At the DFT-r2SCAN level, Ti2MoCu (Fm-3m) shows a formation energy of -0.12 eV per atom.
According to DFT-PBEsol, Cd3HgS3Te (P3m1) has a softest optical mode frequency at q = 0 (negative if unstable) of 24.58 cm-1.
At the DFT-PBEsol level, Pt2Te (P6_3/mmc) shows a formation energy of -0.16 eV per atom.
According to DFT-r2SCAN, copper(III) oxide (Cu2O3) (Fdd2) has an electron effective mass of 1.09 m_0.
At the MACE-MPA-0 (machine-learned potential) level, Fe4Co2Al3Si3 (Imm2) shows a mean atomic volume of 10.8 Å³ per atom.
At the DFT-r2SCAN level, CaWSe4 (I4_1/a) (remark: without LO-TO splitting) shows a highest phonon wavenumber at q = 0 (without LO–TO splitting) of 314 cm-1.
At the SevenNet-l3i5 (machine-learned potential) level, Cs3Ta2NbO9 (Cmmm) (remark: without LO-TO splitting) shows a highest phonon wavenumber at q = 0 (without LO–TO splitting) of 661 cm-1.
According to DFT-r2SCAN, ZrAgAl (P-6m2) (+0.75% uniaxial strain along [0001]) has a unit cell dimension a of 4.492 Å, a unit cell dimension c of 3.210 Å, a theoretical density of 6.692 g/cm3, an average nearest-neighbor distance of 2.746 Å, a minimum first-shell coordination distance d_min of Ag of 2.594 Å and a maximum distance from Ag to its first-shell neighbors of 2.594 Å.
According to PBEsol+SOC, BaIrGeO6 (P312) (remark: not the ground state) has a N(E) within ~0.2 eV of EF of 0.448 states/eV per atom, a largest single-site spin moment (m_max) of 0.657 μB and a maximum absolute m_orb over all atomic sites of 0.180 μB.
At the DFT-PBEsol level, ZrNbWPd (Immm) (-2% uniaxial strain along [010]) (remark: without LO-TO splitting) shows a highest phonon wavenumber at q = 0 (without LO–TO splitting) of 255 cm-1.
According to DFT-r2SCAN, niobium arsenide (NbAs) (R3m) (on the lattice of ZrAs) has an average nearest-neighbor distance of 2.735 Å and an avg. NN distance at the Nb site (6 neighbors) of 2.739 Å.
At the DFT-HSE06 level, Li2V2Se5S (P1) shows an ω_max(Γ) of the simulation cell of 569.8 cm-1 and an energy of mixing ΔE_mix (reference states: LiVSe3 and LiVS3, both in space group Cm) of 3.719 meV/atom.
At the DFT-r2SCAN level, BaZnOTe (P6_3mc) shows a hole eff. mass (directional harmonic avg.) of 0.370 m_0.
According to SevenNet-0 (machine-learned potential), TiNbMo (Imma) has a mean atomic volume of 18.2 Å³ per atom.
According to DFT-PBEsol, CaAl2S4 (I422) has a modulus of rigidity (Hill average) of 25.87 GPa, a Young's modulus E in the Hill approximation of 64.87 GPa, an elastic tensor component C11 of 60.65 GPa, an elastic tensor component C12 of 31.44 GPa and an elastic tensor component C13 of 20.77 GPa.
According to DFT-PBEsol, SrGeNb2O8 (C2/m) has a formation energy of -2.49 eV per atom.